Q: What does transition-state theory on r²SCAN+rVV10 give for the reaction O-H* + SiCl4 → O-SiCl3* + HCl (first ligand exchange) on Si(100)-2×1 surface with one OH and one H per dimer and all OH groups aligned on one side of the row (1.18 nm² supercell) (remark: this method missed its lab check on barriers)?
A: The log10 of the rate of crossing the barrier in s⁻¹ (from the gas at 1 Torr, per free site, 100 °C) is -2.8, the log10 of the rate of crossing the barrier in s⁻¹ (from the gas at 1 Torr, per free site, 200 °C) is -2.1, the log10 of the rate of crossing the barrier in s⁻¹ (from the gas at 1 Torr, per free site, 300 °C) is -1.6, the log10 of the rate of crossing the barrier in s⁻¹ (from the gas at 1 Torr, per free site, 400 °C) is -1.2, the log10 of the rate constant of crossing the barrier in s⁻¹ (from the adsorbed state, 100 °C) is 4.3 and the log10 of the rate constant of crossing the barrier in s⁻¹ (from the adsorbed state, 200 °C) is 5.8.

Task: estimate the transition-state theory on r²SCAN+rVV10 result for the etch step (*O)2SiF2 + CF4(g) → (*O)SiF3 + *OCF3 (CF4 breaking the Si-O back bond; once the site has reacted with 1 HF) on α-cristobalite SiO2 cut along the (101) plane and hydroxylated to 4.9 Q³ Si–OH groups per nm² (1.63 nm² surface cell) (remark: this method missed its lab check on barriers).
Answer: log10 of the rate of crossing the barrier in s⁻¹ (from the gas at 1 Torr, per free site, 25 °C) -47.7, log10 of the rate of crossing the barrier in s⁻¹ (from the gas at 1 Torr, per free site, 250 °C) -26.7, log10 of the rate of crossing the barrier in s⁻¹ (from the gas at 1 Torr, per free site, 600 °C) -15.3, log10 of the rate constant of crossing the barrier in s⁻¹ (from the adsorbed state, 25 °C) -41.3, log10 of the rate constant of crossing the barrier in s⁻¹ (from the adsorbed state, 250 °C) -18.9 and log10 of the rate constant of crossing the barrier in s⁻¹ (from the adsorbed state, 600 °C) -6.9

Q: What does transition-state theory on HSE06-D3(BJ)//r²SCAN+rVV10 with a CCSD(T) cluster correction give for the reaction SiCl2(g) + Cl* → SiCl3* (insertion in a surface bond) at a surface Ge atom on (111) face of germanium capped with chlorine atoms (1.25 nm² surface cell) (remark: not checked against measurements)?
A: The log10 of the rate of crossing the barrier in s⁻¹ (from the gas at 1 Torr, per free site, 300 °C) is -2.6, the log10 of the rate of crossing the barrier in s⁻¹ (from the gas at 1 Torr, per free site, 400 °C) is -2.1, the log10 of the rate of crossing the barrier in s⁻¹ (from the gas at 1 Torr, per free site, 500 °C) is -1.7, the log10 of the rate constant of crossing the barrier in s⁻¹ (from the adsorbed state, 300 °C) is 5.5, the log10 of the rate constant of crossing the barrier in s⁻¹ (from the adsorbed state, 400 °C) is 6.3 and the log10 of the rate constant of crossing the barrier in s⁻¹ (from the adsorbed state, 500 °C) is 6.9.

Task: estimate the transition-state theory on RPBE//r²SCAN+rVV10 result for the reaction PH3(g) → PH2* + H* (dissociative adsorption) at the two atoms of one dimer (bare Ge and bare Ge) on clean Si(001)-2x1, Ge top layer (2.36 nm² surface cell) (remark: r2SCAN+rVV10 missed its lab check on barriers).
Answer: log10 of the rate of crossing the barrier in s⁻¹ (from the gas at 1 Torr, per free site, 400 °C) -1.4, log10 of the rate of crossing the barrier in s⁻¹ (from the gas at 1 Torr, per free site, 600 °C) -0.5, log10 of the rate of crossing the barrier in s⁻¹ (from the gas at 1 Torr, per free site, 800 °C) 0.1, log10 of the rate of crossing the barrier in s⁻¹ (from the gas at 1 Torr, per free site, 1000 °C) 0.5, log10 of the rate constant of crossing the barrier in s⁻¹ (from the adsorbed state, 400 °C) 6.3 and log10 of the rate constant of crossing the barrier in s⁻¹ (from the adsorbed state, 600 °C) 7.7

Task: estimate the transition-state theory on RPBE//r²SCAN+rVV10 result for the etch step (*N)2(*NH)Si(SH) + H2O(g) → (*N)2(*NH)Si(OH) + H2S(g) (H2O replacing SH) on NH2/NH-terminated β-Si3N4(0001) (6.0 NH2/nm², 6.0 NH/nm²) (1.50 nm² surface cell) (remark: r2SCAN+rVV10 missed its lab check on barriers; a higher saddle may lie on the way).
Answer: log10 of the rate of crossing the barrier in s⁻¹ (from the gas at 1 Torr, per free site, 25 °C) -31.6, log10 of the rate of crossing the barrier in s⁻¹ (from the gas at 1 Torr, per free site, 250 °C) -17.3 and log10 of the rate of crossing the barrier in s⁻¹ (from the gas at 1 Torr, per free site, 600 °C) -9.6

Task: estimate the transition-state theory on rev-vdW-DF2//r²SCAN+rVV10 result for the reaction NH3(g) → NH2* + H* (dissociative adsorption; NH2 goes to the Al atom and H to the N atom) at two bonded surface atoms (bare Al and bare N) on clean AlN(11-20) surface (1.07 nm² surface cell) (remark: r2SCAN+rVV10 missed its lab check on barriers).
Answer: log10 of the rate of crossing the barrier in s⁻¹ (from the gas at 1 Torr, per free site, 1100 °C) 4.7, log10 of the rate of crossing the barrier in s⁻¹ (from the gas at 1 Torr, per free site, 1350 °C) 4.5, log10 of the rate of crossing the barrier in s⁻¹ (from the gas at 1 Torr, per free site, 1600 °C) 4.4, log10 of the rate constant of crossing the barrier in s⁻¹ (from the adsorbed state, 1100 °C) 9.2, log10 of the rate constant of crossing the barrier in s⁻¹ (from the adsorbed state, 1350 °C) 9.9 and log10 of the rate constant of crossing the barrier in s⁻¹ (from the adsorbed state, 1600 °C) 10.4